Computed values

Pd8Sn (I4/mmm) was studied in r²SCAN, where its theoretical E_gap with SO coupling equals 0.00 eV.